Al1 As1 In2 P2 in #156, substitutional Zn on the Al site, under +1.5% of biaxial strain in the (0001) plane (on the ordered crystal's own axes), 1 in 4 by PBE+U (remark: doubtful) → net spin moment of the cell 0.215 μB, largest spin moment on one atom 0.019 μB
Ag1 Ti1 in #129, (110) surface, 4.0 Å film by r2SCAN → work function 3.89 eV
Y6InAlN8 in C2/m, neutral Y vacancy (site 3 of 3), 32-atom cell, from the pure elements by r2SCAN (remark: doubtful: it includes the strain energy of another functional's geometry) → defect formation energy 8.93 eV
3R-CuInO2, (10-10) surface, 6.8 Å film by PBE+D3(BJ) (remark: doubtful: it includes the strain energy of another functional's geometry) → surface energy 1.48 J/m²
ordered In0.5Ga0.5As0.75Sb0.25 in #160, (11-20) surface, 8.5 Å film by r2SCAN → ionization potential 5.07 eV
1T-ZrTe2 in P-3m1, Bi substituting for Te, 1 in 18 by PBE+D3(BJ) → density of states within about 0.4 eV of the Fermi level 0.394 states/eV per atom
SrZrO3 in Pnma, (100) surface, 5.8 Å film by optB88-vdW → ionization potential 4.96 eV
NiCuAl in F-43m by PBE → energy of formation -0.08 eV per atom